Simulation summary

When the Li-Pd-Zn compound LiPd<sub>6</sub>Zn<sub>2</sub> [P4<sub>2</sub>/mnm] is calculated with DFT-r2SCAN, the calculated band-gap energy is 0.00 eV.